Computed values

PET-OMat-S (machine-learned potential) predicts that Ga3RhSc2 (P63/mmc, #194) (remark: without LO-TO splitting) has a highest zone-center phonon frequency of 290 cm-1.

PET-OMAD-S (machine-learned potential) gives IrAsTe (P21/c, #14) (remark: without LO-TO splitting) a highest zone-center phonon frequency of 268 cm-1.